First-principles data

According to LDA, Hg_{Al} in ScGaAlInO₆ (R3, #146) (on 1 of 4 sublattice sites) has a net spin moment of the cell of 1 μB and a largest spin moment on one atom of 0.188 μB. At the PBE level, NiAl₂ (Immm, #71) shows a density of states within about 0.2 eV of the Fermi level of 0.266 states/eV per atom and a mean Fermi velocity of 7.721 10⁵ m/s. At the PBE level, the (010) face of Ta₂O₅ (Cmmm, #65) (13.1 Å thick film) shows an electron affinity of 4.6 eV. In the lab, Ta2O5 (phase not stated) shows an electron affinity of 3.2 eV. According to PBEsol, Mo_{Ta} in cubic Laves phase TaCo₂ (x_Mo = 25%) has a density of states within about 0.4 eV of the Fermi level of 1.543 states/eV per atom, a spin polarisation near the Fermi level of -9.91 % and a largest spin moment on one atom of 0.340 μB. At the PW91 level, TiNiGa (P6̄2m, #189) (remark: doubtful: it includes the strain energy of another functional's geometry) shows a formation energy of -0.5 eV/atom. According to HSEsol, the (11-20) surface of InGaAlAs3 (P3m1) (4.1 Å film) has a theoretical smallest direct gap of 2.498 eV. According to PBEsol, Ni₂CdO₄ (I4₁/a, #88) has a density of states within about 0.4 eV of the Fermi level of 0.335 states/eV per atom, a spin polarisation near the Fermi level of 53.89 % and a largest spin moment on one atom of 0.693 μB. At the HSE06 level, a freestanding sheet of Mo₃WP₄Br₄ (remark: doubtful: it includes the strain energy of another functional's geometry) shows an energy of mixing from MoPBr and WPBr as such sheets of -2.564 meV/atom. At the PBEsol level, S_{As} in AgBiAsI (R3m, #160) (x_S = 25%) shows a theoretical widest gap near the Fermi level of 0.364 eV and a theoretical gap between filled and empty levels of 0.000 eV. According to PBE, the (101̄0) face of TiMoN₂ (P3̄m1, #164) (9.7 Å thick film) (remark: doubtful: it includes the strain energy of another functional's geometry) has a surface energy of 2.1 J/m2. At the r2SCAN+D3(BJ) level, monoclinic InSe (remark: doubtful) shows a mean electron effective mass of 0.22 m_e. Experimentally, InSe (phase not stated) has an electron mass of 0.143 m_e. According to rigid-ion Morse (force field), BaSr₃O₄ (Pm3̄m, #221) has a volume of 18 Å³/atom.